First-principles data

formula & system & functional & remark & result \\
\hline
α-cristobalite SiO2(101) surface with 4.9 single silanol groups per nm² & band of the O-H stretch of hydrogen-bonded OH bonded to Si (one mode per cell) at the reacting site after the step Zr-O-H* + Hf(NMe2)4 → Zr-O-Hf(NMe2)3* + HNMe2 (earlier: ZrCl4 binds at O-H and loses Cl as HCl, then H2O replaces the grafted group's Cl with OH, releasing HCl (three times)), 1.6 nm² cell & rev-vdW-DF2 & such values missed their lab check in r2SCAN+rVV10; the product may have lower forms & harmonic wavenumber 1905 cm-1 \\
β-Si3N4(10-10) with NH2 and NH coverages of 4.5 and 4.5 nm⁻² & band of the N-H stretch of hydrogen-bonded NH2 bonded to Hf and Si (one mode per cell) at the reacting site after the step N-H* + HfCl4 → N-HfCl3* + HCl, 1.3 nm² cell & GGA-PBEsol & such values missed their lab check in r2SCAN+rVV10; the product may have lower forms & harmonic wavenumber 2813 cm-1 \\
bare Ru(0001) & gain peak (mostly the umbrella of CH3 bonded to three Ru) in the infrared difference spectrum (after less before, reacting groups only, field normal to the surface, 20 cm-1 line width) of the step GaMe3 → GaMe2* + Me*, 1.0 nm² cell & r2SCAN+rVV10 & such values missed their lab check in r2SCAN+rVV10; the product may have lower forms & harmonic wavenumber 1183 cm-1 \\
clean Si(001)-(2×1) surface & band of the scissor of GeH2 bonded to Ge (mixed with the scissor of GeH2 bonded to two Ge; one mode per cell) at the reacting site after the step Ge2H6(g) → Ge2H5* + H* (at neighbouring atoms of two dimers in one row (bare Si and bare Ge)), 2.4 nm² cell & r2SCAN+rVV10 & the product may have lower forms & harmonic wavenumber 829 cm-1; harmonic wavenumber with D in place of H 591 cm-1 \\